{"formula": "monoclinic CsSbS2", "sg": "#15", "xc": "DFT (r2SCAN)", "magnetization M [μB/atom]": 0.00}
{"formula": "monoclinic SbTeI", "sg": "#12", "xc": "rev-vdW-DF2", "magnetization M [μB/atom]": 0.00}
{"formula": "tetragonal zinc indium bromide (ZnIn2Br4)", "sg": "#132", "xc": "r2SCAN+rVV10", "magnetization M [μB/atom]": 0.00}
{"formula": "rhombohedral yttrium copper oxide (YCuO3)", "sg": "#160", "xc": "DFT (r2SCAN)", "magnetization M [μB/atom]": 0.00}
{"formula": "monoclinic copper iron oxide (CuFe7O12)", "sg": "#5", "xc": "r2SCAN+U", "magnetization M [μB/atom]": 0.35}
{"formula": "orthorhombic CsGeF5", "sg": "#42", "xc": "DFT (PBE)", "magnetization M [μB/atom]": 0.00}
{"formula": "tetragonal RbBF4", "sg": "#141", "xc": "DFT (r2SCAN)", "magnetization M [μB/atom]": 0.00}
{"formula": "rhombohedral Li7N2Br", "sg": "#160", "xc": "r2SCAN+rVV10", "magnetization M [μB/atom]": 0.00}
{"formula": "rhombohedral gold titanium sulfide (AuTiS2)", "sg": "#166", "xc": "DFT (r2SCAN)", "magnetization M [μB/atom]": 0.00}
{"formula": "trigonal Fe-Co-Ni-Al compound FeCo2NiAl2", "sg": "#164", "xc": "DFT (r2SCAN)", "magnetization M [μB/atom]": 1.00}
{"formula": "trigonal lithium magnesium sulfide (Li2MgS2)", "sg": "#156", "xc": "hybrid DFT (HSE06)", "magnetization M [μB/atom]": 0.00}
{"formula": "orthorhombic Al2BAs3", "sg": "#36", "xc": "HSEsol", "magnetization M [μB/atom]": 0.00}
{"formula": "tetragonal Pd-Pt-Cu compound PdPtCu", "sg": "#107", "xc": "DFT (r2SCAN)", "magnetization M [μB/atom]": 0.00}
{"formula": "V3Ni5Be8", "sg": "I4/mmm", "xc": "r2SCAN+rVV10", "magnetization M [μB/atom]": 0.00}
{"formula": "tetragonal AgSi2BP4", "sg": "#82", "xc": "HSEsol", "magnetization M [μB/atom]": 0.00}
{"formula": "hexagonal Ta3Mo3BP2", "sg": "#189", "xc": "DFT (r2SCAN)", "magnetization M [μB/atom]": 0.00}
{"formula": "cubic Os-Be compound OsBe5", "sg": "#216", "xc": "DFT (r2SCAN)", "magnetization M [μB/atom]": 0.00}
{"formula": "monoclinic sodium chromium titanium oxide (NaCrTiO4)", "sg": "#10", "xc": "DFT (LDA)", "magnetization M [μB/atom]": 0.00}
{"formula": "orthorhombic sodium palladium fluoride (NaPdF3)", "sg": "#62", "xc": "hybrid DFT (HSE06)", "magnetization M [μB/atom]": 0.00}
{"formula": "orthorhombic terbium ruthenium boride (TbRuB2)", "sg": "#62", "xc": "DFT (PBE)", "remark": "4f moments left out", "magnetization M [μB/atom]": 0.00}
{"formula": "cubic ytterbium bismuth nitride (Yb3BiN)", "sg": "#221", "xc": "DFT (r2SCAN)", "magnetization M [μB/atom]": 0.00}
{"formula": "MnP2O7", "sg": "P21", "xc": "DFT (r2SCAN)", "magnetization M [μB/atom]": 0.00}
{"formula": "orthorhombic chromium oxide (Cr2O3)", "sg": "#19", "xc": "r2SCAN+U", "magnetization M [μB/atom]": 0.00}
{"formula": "rhombohedral sodium europium scandium oxide (Na2EuScO4)", "sg": "#166", "xc": "DFT (r2SCAN)", "remark": "the magnetic order is undecided", "magnetization M [μB/atom]": 0.75}